DFT results

[r²SCAN] C diffusion along the coincidence interface of Cu(111) with N-terminated TiN(111), matched at 4:3 surface cells, rotated by 30°, TiN strained by -2.4% and -2.4% (remark: this method missed its lab check; an idealized interface): migration activation energy Em of the C interstitial along [-101] = 1.03 eV, migration activation energy Em of the C interstitial along [1-21] = 1.03 eV
[r²SCAN] C diffusion along the bcc W Σ3[1-10](111) STGB (remark: this method missed its lab check): migration activation energy Em of the C interstitial along [1-10] = 2.50 eV, migration activation energy Em of the C interstitial along [11-2] = 2.50 eV